Simulation summary

4H-SiC (space group P63mc), Al on Si's site next to interstitial O, 4H polytype, charge -1, on the Si site with 4 C at 1.88 to 1.89 Å, atom: O with 1 C at 1.42 Å, 1 Si at 1.60 Å and 1 Al at 2.20 Å, part of the defect; r2SCAN; Bader charge of O (ground state) -1.48 e
reaction Cu(dmap)2* → Cu(CH3N(CH3)CH2CH(CH2)O)(dmap)* + H* on Al-terminated θ-CuAl2(001) precovered with 21.9 Cu per nm², 1.83 nm² cell, dmap: 1-dimethylamino-2-propoxide; harmonic transition-state theory on rev-vdW-DF2 (remark: this method missed its lab check on clean surfaces' barriers; the layer has a lower arrangement that the search missed; the barrier may be far too high, as the path may not begin at the reactant's lowest pose; the surface itself rearranges; the layer rearranges into a lower form than its reference; the layer is metastable; may be too fast, as any rise to the separated fragments isn't counted); log10 of the reaction probability per collision from the gas (300 °C) 0.0
H/Si(111) at a coverage of one H on every top-layer Si atom, etch step (*Si)SiI3 + H2O(g) → *SiH + SiI3(OH)(g) (H2O breaking the last Si-Si back bond), cell area 1.15 nm²; transition-state theory on RPBE//r²SCAN+rVV10 (remark: r2SCAN+rVV10 missed its lab check on barriers; a lower path may exist); log10 of the rate of crossing the barrier in s⁻¹ (from the gas at 1 Torr, per free site, 25 °C) -27.2; log10 of the rate of crossing the barrier in s⁻¹ (from the gas at 1 Torr, per free site, 250 °C) -14.6; log10 of the rate of crossing the barrier in s⁻¹ (from the gas at 1 Torr, per free site, 600 °C) -7.7
(110) face of alpha-PdCl2, reaction Pd(NH3)2* + 2 Cl* → Pd vacancy + PdCl2(NH3)2(g) at a top Pd atom (originally bonded to 4 Cl), 1.55 nm² supercell; HSE06-D3(BJ)//r²SCAN+rVV10 (remark: not checked against measurements); desorption energy of the etch product 3.51 eV
bare Ru(0001) as against amorphous TiO2 with 4.1 × 10¹⁴ OH/cm², initial uptake of tricarbonyl(trimethylenemethane)ruthenium after the inhibitor butanal (100 Pa; a layer with a one-molecule gap in each cell wherever it stays), precursor pressure at the surface 10 Pa; transition-state theory on r²SCAN+rVV10 (no better than guessing on published processes) (remark: this method missed its lab check on sticking probabilities; first steps on ideal surfaces, not a film's selectivity; one patch of a glass that a learned potential made; the limits are for a further step that takes 1 s or no time; this approach missed its lab check on selectivity; uptake on Ru(0001) is rough; uptake on TiO2 is rough); lower limit of log10 of the uptake rate on Ru(0001) over that on TiO2 (350 °C) 6.6; upper limit of log10 of the uptake rate on Ru(0001) over that on TiO2 (350 °C) 8.4
CH3C(CH2)CH2(a) → CH3C(CH)CH2(a) + H(a) on Al3Sc(111)-Al/Sc; RPBE//rev-vdW-DF2 (remark: not checked against measurements); reaction energy (each species adsorbed separately) -0.11 eV
gas-phase reaction Hf(CH3O)3Cp + SiH(NH2)3 → HfH(CH3O)2Cp + Si(NH2)3(OCH3), second reactant: a molecular model of a hydride on nitride; surface modeled: silicon nitride; PBE0-D3(BJ)//ωB97X-D3(BJ) (remark: not checked against measurements; the saddle lies below the separated products; another of the model's groups binds in the highest saddle, which may lie too low); activation enthalpy at 298 K (from separated reactants, singlet path) -7.1 kJ/mol
amorphous SiO2 with 4.1 OH per nm², reaction O-H* + HfCl4 → O-HfCl3* + HCl at a full inhibitor layer of butyltrihydroxysilane (bound by Si(nBu)(OH)3 + H* → SiC4H11O2* + H2O; 2.8 per nm²), less one molecule per cell,, 1.45 nm² cell; ωB97M-V//r²SCAN+rVV10 (remark: not checked against measurements; one patch of a glass that a learned potential made; the slab has a lower form; the top may be a constrained point on the way into the layer); transition-state energy (relative to the separated reactants) -1.08 eV; activation barrier (from the adsorbed state) 0.68 eV; shift of the transition-state energy by the inhibitor (inhibited less uninhibited surface, each at its best site) -0.37 eV